Compound & Symmetry & Case & Functional & Surface energy γ [J m⁻²] \\
\hline
Li3 Pt2 Y1 & P$\bar{3}$m1, no. 164 & (01$\bar{1}$1) slab & DFT (r2SCAN) & 0.87 \\
Ir2 Si1 & Pnma, no. 62 & (013) slab & DFT (LDA) & 2.39 \\
Ti2InN & P63/mmc & (10-10) surface & DFT (r2SCAN) & 1.49 \\
Au5 Co4 & I4/mmm, no. 139 & (110) slab & DFT (r2SCAN) & 1.07 \\